Calculated properties

With r2SCAN, we obtain for N at the Σ13 (510)[001] symmetric tilt grain boundary in fcc Cu (one solute atom per 0.98 nm²) (remark: not checked against measurements) an E_seg^FS of an interstitial solute from bulk Cu, solute kept at its as-cleaved position (negative = bound) of -1.54 eV.